Calculated properties

| compound | symmetry | method | remark | energy of mixing from SrSb3 and SrAs3 in the C2/m structure [meV/atom] |
|---|---|---|---|---|
| SrSbAs2 | C2/m | r²SCAN+D3(BJ) | - | 11.69 |
| Sr2Sb5As | Cm | rev-vdW-DF2 | doubtful: it includes the strain energy of another functional's geometry | 9.960 |